Computed values

Crystal & Symmetry & measured & Theory & Remark & E$_f$ [eV/atom] \\
\hline
Pd2Cu2InGa & P-6m2 & - & DFT (PBE) & - & -0.29 \\
CsCuVN2 & P-4m2 & - & DFT (PBEsol) & - & -0.34 \\
Ba$_2$ScTaO$_6$ & P4/mmm, tetragonal & - & DFT (LDA) & - & -3.77 \\
ZrVCSi & R3m, rhombohedral & - & PET-OMat-S (machine-learned potential) & - & -0.51 \\
KLaRu$_2$O$_6$ & Imm2, orthorhombic & - & DFT (r2SCAN) & - & -1.96 \\
Ta$_4$NiAl$_{11}$ & C222, orthorhombic & - & SevenNet-0 (machine-learned potential) & - & -0.32 \\
AuCuSn2 & P-6m2 & - & RPBE & doubtful: it includes the strain energy of another functional's geometry & -0.01 \\
TlSbGe$_2$N$_4$ & I$\bar{4}$, tetragonal & - & MACE-MPA-0 (machine-learned potential) & - & 0.34 \\
SiGe & C2/c, monoclinic & - & DFT (LDA) & - & 0.15 \\
Al2YLuO6 & P3m1 & - & DFT (PBEsol) & - & -3.17 \\
Cs$_2$TlMnCl$_6$ & Fm$\bar{3}$m, cubic & - & DFT (PBEsol) & - & -1.48 \\
In$_5$AlAs$_6$ & Immm, orthorhombic & - & PET-OMat-S (machine-learned potential) & - & 0.09 \\
CuI & P3m1 & CuI (F-43m): formation enthalpy = -67.8 kJ/mol (298.15 K) & PET-OMat-S (machine-learned potential) & doubtful: it includes the strain energy of another functional's geometry & -0.24 \\
Sr2AlTaO6 & P4/mmm & - & DFT (PBE) & doubtful: it includes the strain energy of another functional's geometry & -3.02 \\
MoTaS$_2$Se$_2$ & P$\bar{6}$m2, hexagonal & - & DFT (PBE) & doubtful: it includes the strain energy of another functional's geometry & -0.80 \\
ScTaPd$_2$Ga$_2$ & Pmc2$_1$, orthorhombic & - & DFT (r2SCAN) & - & -0.60 \\
LiNbO3-type ZnTiO3 & R3c & ZnTiO3 (R-3): formation enthalpy = -309.1 kcal/mol, or -2.681 eV/atom (298 K) & DFT (PBE) & doubtful: it includes the strain energy of another functional's geometry & -2.34 \\
HfSn$_3$O$_8$ & C222, orthorhombic & - & DFT (PBEsol) & - & -2.18 \\
Pd$_2$Au$_3$In$_2$Ge$_3$ & P2/m, monoclinic & - & PET-OMat-S (machine-learned potential) & - & -0.14 \\
Ta2Nb3C2N3 & Amm2 & - & DFT (PBEsol) & - & -0.94 \\
W$_2$Ni & Fm$\bar{3}$m, cubic & - & DFT (LDA) & - & 0.78 \\
TiSnSi2O8 & Pmmn & - & DFT (PBE) & - & -2.37 \\
Mo$_2$CSi & R$\bar{3}$m, rhombohedral & - & PET-OMat-S (machine-learned potential) & - & -0.11 \\
In3AlO6 & Cm & - & MACE-MPA-0 (machine-learned potential) & - & -1.99 \\
TaSbO5 & Amm2 & - & DFT (r2SCAN) & doubtful: it includes the strain energy of another functional's geometry & -2.26 \\
Zr5C2N3 & R-3m & - & vdW-DF-C09 & - & -1.81 \\
ScGaO$_3$ & R32, rhombohedral & - & DFT (PBEsol) & - & -2.75 \\
In$_3$P$_2$As & I$\bar{4}$m2, tetragonal & - & WC & - & -0.21 \\
MgGa2As2 & R-3m & - & MACE-MPA-0 (machine-learned potential) & - & -0.33 \\
CdZnAl$_4$O$_8$ & F$\bar{4}$3m, cubic & - & optB88-vdW & - & -2.84 \\
VMn2Tl & Fm-3m & - & BLYP & doubtful & 0.38 \\
SrCa6Sn & P4/mmm & - & DFT (PBEsol) & - & -0.19 \\